Calculated properties

## Y-doped monoclinic Hf0.5Zr0.5O2 (P21/c) with Y on 18.8% of cation sites and charge-compensating vacancies on 4.69% of O sites, stress-free, Hf13Zr13Y6O61 SQS supercell, one configuration
DFT-HSE06 results
remark: not checked against measurements
mean optical permittivity: 4.18